DFT results

With HSE06 hybrid DFT, we obtain for GaAlBaO₄ (P6₃) (remark: doubtful: the cell and its end members may not have kept one structure) a mixing energy relative to BaAl₂O₄ and BaGa₂O₄ in the P6322 structure of 1.675 meV atom⁻¹.
Calculations on the (110) surface of RhPt3 (P4/mmm) (5.8 Å film) with TASK yield an electronic density of states near the Fermi level (within about 0.2 eV) of 1.649 states/eV per atom.
Calculations on gallium incorporated on the copper sublattice (Ga_Cu) in delafossite cuprous aluminate (R3̄m) (1 in 7) with AM05 (remark: doubtful: it includes the strain energy of another functional's geometry) yield a substitution energy E_sub of 0.13 eV.
With DFT (PBEsol), we obtain for platinum incorporated on the nickel sublattice (Pt_Ni) (next to 3 Ge) in Ni₂La₂GeSi (P6̄m2) (1 in 8) an electronic density of states near the Fermi level (within about 0.4 eV) of 0.897 states/eV per atom.